According to HSE06 + spin-orbit coupling, holes in LaVO4 (P4/nbm) has a Seebeck coefficient at room temperature and a carrier concentration of 1e+18 cm⁻³ of 765 μV/K, a Seebeck coefficient at room temperature and a carrier concentration of 1e+19 cm⁻³ of 566 μV/K, a Seebeck coefficient at room temperature and a carrier concentration of 1e+20 cm⁻³ of 370 μV/K and a Seebeck coefficient at room temperature and a carrier concentration of 1e+21 cm⁻³ of 181 μV/K.
At the DFT (r2SCAN) level, B1 silver monochloride shows a mean on-site force constant Φii of Ag of 33 N/m and a mean on-site force constant Φii of Cl of 41 N/m.
At the r²SCAN and r²SCAN+rVV10 level, CaSb4Te7 (P-3m1) shows an optical permittivity ε_opt of 24.7, an ε_ion of 70.7, a refr. index of 4.97, a refractive index anisotropy (Δn) of 1.399, a reflectance R (hν < Eg) of 0.442 and an electronic polarisability of 83.6 Å³ per formula unit.
According to r²SCAN + spin-orbit coupling, p-type carriers in tetragonal Cu2O2S2Sr2Zn (I4/mmm, no. 139) has a peak thermoelectric power factor per relaxation time at room temperature for a thermopower magnitude of 100 μV/K or more of 6.8 ×10¹⁰ W/(m K² s) and a peak thermoelectric power factor per relaxation time at 600 K for a thermopower magnitude of 100 μV/K or more of 15 ×10¹⁰ W/(m K² s).
According to r²SCAN+rVV10, monoclinic ordered In0.5Al0.5S (C2/m, no. 12) has a maximum phonon wavenumber of 510 cm⁻¹, a first moment of the normalized phonon density of states of 213 cm⁻¹, a TD derived from the average phonon frequency of 408 K, a largest gap in the vibrational density of states (VDOS) of 19 cm⁻¹, a zero-point energy correction of 39.6 meV/atom and a cv at 298 K of 0.430 J g⁻¹ K⁻¹.
According to r²SCAN+rVV10, Mg2CdZn2Se5 (Imm2) (at 300 K) has a frequency below which phonons contribute 50% of κL in 100 nm grains of 52 cm⁻¹ and a frequency below which phonons contribute 90% of κL in 100 nm grains of 115 cm⁻¹.
At the r²SCAN + spin-orbit coupling level, holes in In3GaO6 (R-3) shows a Seebeck coefficient at 600 K and a carrier concentration of 1e+18 cm⁻³ of 815 μV/K, a Seebeck coefficient at 600 K and a carrier concentration of 1e+19 cm⁻³ of 616 μV/K, a Seebeck coefficient at 600 K and a carrier concentration of 1e+20 cm⁻³ of 418 μV/K and a Seebeck coefficient at 600 K and a carrier concentration of 1e+21 cm⁻³ of 219 μV/K.
According to DFT (r2SCAN), NaNiIO6 (P312) (at 600 K) has a phonon frequency below which 50% of the heat is carried of 92 cm⁻¹ and a phonon frequency below which 90% of the heat is carried of 217 cm⁻¹.
According to DFT (r2SCAN), tetragonal Al2BLaRu2 (P4/mmm, no. 123) has an a-axis thermal pressure coefficient at room temperature of 2.8 MPa/K, a thermal pressure coefficient along the b axis at room temperature of 2.8 MPa/K and a thermal pressure slope ∂Pth/∂T along c at room temperature of 2.9 MPa/K.
According to DFT (r2SCAN), rhombohedral gold(III) oxide chloride (AuOCl) (R-3, no. 148) (300 K) has a κ_lat of 3.7 W/mK, a κL (isotopically pure) of 3.7 W/mK, a lattice thermal conductivity κL for 100 nm grains of 2.0 W/mK, a lattice component of thermal diffusivity of 2.1 mm²/s, a heat capacity at constant volume (Cv) of 1.77 MJ/(m³ K) and a heat-capacity-weighted anharmonic linewidth (% of frequency) of 1.1.
According to r²SCAN+rVV10, tetragonal Br2Ca3Cu2O4 (I4/mmm, no. 139) has a root mean square atomic displacement (Br, ∥ c, 298 K) of 0.105 Å and a root-mean-square displacement of bromine perpendicular to the c axis at 298 K of 0.106 Å.
At the PBEsol + spin-orbit coupling level, cubic C4TaTi3 (Pm-3m, no. 221) shows a SC transition temperature (mu star = 0.10) of 1.0 K and a SC transition temperature (mu star = 0.16) of 0.00 K.
According to DFT (r2SCAN), hexagonal FLaTe (P-6m2, no. 187) (remark: without LO-TO splitting) has a highest Γ-point phonon frequency of 251 cm⁻¹.
At the r²SCAN+rVV10 level, monoclinic F6SnZr (P2/c, no. 13) shows a root mean square displacement (RMSD) of F along the crystallographic a axis at 298 K of 0.115 Å, an rms displacement u_rms of F along [010] at T = 298 K of 0.128 Å and a root mean square atomic displacement (F, ∥ c, 298 K) of 0.106 Å.
At the DFT (r2SCAN) level, HfRuIrAl (F-43m) (at 300 K) shows a size of cubic forces relative to harmonic forces in per cent for classical thermal motion of 10, a 4ph percentage of the scattering rate of heat-carrying modes of 3 and a coherence contribution to lattice thermal conductivity in percent of 0.00.
At the DFT (r2SCAN) level, trigonal CLaN2O2Y (P3m1, no. 156) shows a Kurtz–Perry effective second-harmonic generation coefficient dKP of 1.17 pm/V, a d_max for E(2ω) ∥ E(ω) of 1.56 pm/V and a Miller's delta of 0.048 pm/V.